Calculated properties

DD-PBE0 on HSE06 geometries gives the As_Ge-N_O complex in argutite (GeO2) (charge +1, spin 1/2, about Cs symmetry, nucleus: As with 5 O at 1.81 to 1.86 Å and 1 N at 1.88 Å, part of the defect, 1.88 Å from the atom with the most spin) a quadrupole coupling eQVzz/h of ⁷⁵As of -65.1 MHz and a net spin on the atom (in its Voronoi cell) of -0.008 electrons.